Simulation summary

Compound & Space group & Case & Theory & Longest distance from Li to its first shell of neighbours [Å] & Mean transverse strain [%] \\
\hline
monoclinic lithium metaniobate & C2/m & -1.6% strain applied along the [010] axis & GGA-PBEsol & 2.095 & 0.143 \\